{"compound": "Gd(NH2)F2", "space_group": "P21/m, monoclinic", "method": "r2SCAN+rVV10", "remark": "the magnetic order is undecided", "magnetization M [μB/atom]": 1.2}
{"compound": "K2MnSiSe4", "space_group": "I-42m", "method": "DFT-r2SCAN", "largest atomic magnetic moment [μ_B]": 4.34, "μ_0M_s [T]": 0.00, "energy of the lowest non-ferromagnetic order relative to the ferromagnetic state [meV per magnetic atom]": -10.5}
{"compound": "MgMnRh2", "space_group": "Fm-3m, cubic", "method": "DFT-r2SCAN", "decomposition energy ΔE_d (compound minus competing phases) [meV/atom]": -10, "N(E_F) [per eV per atom]": 0.53}
{"compound": "Ba2AgCoS4", "space_group": "P21/m, monoclinic", "method": "r2SCAN+rVV10", "magnetization M [μB/atom]": 0.0}
{"compound": "CuCrP2Se6", "space_group": "R3, rhombohedral", "method": "DFT-PBE", "cell volume per atom [Å³/atom]": 27}
{"compound": "CsInI2", "space_group": "P4/nmm, tetragonal", "method": "DFT-HSE06", "calculated band gap E_g [eV]": 2.1}
{"compound": "CsTiF4", "space_group": "P4/mmm, tetragonal", "method": "DFT-HSE06", "calculated E_g^dir [eV]": 3.38, "mass density [g/cm3]": 3.94}
{"compound": "emplectite BiCuS2", "method": "HSEsol", "magnetization M [μB/atom]": 0.0}
{"compound": "SiB2O4F2", "space_group": "I-42d, tetragonal", "method": "DFT-PBE", "magnetization M [μB/atom]": 0.0}
{"compound": "Ni2BeSi2", "space_group": "P-3m1", "method": "DFT-PBEsol", "magnetization M [μB/atom]": 0.0}
{"compound": "TaCo2B", "space_group": "P21/c, monoclinic", "method": "DFT-r2SCAN", "largest atomic magnetic moment [μ_B]": 1.21, "μ_0M_s [T]": 0.00, "magnitude of the spin polarisation P at the Fermi energy [%]": 0.0, "energy of the lowest non-ferromagnetic order relative to the ferromagnetic state [meV per magnetic atom]": -28}
{"compound": "CdFeF4", "space_group": "I41", "method": "r2SCAN+U", "magnetization M [μB/atom]": 0.0}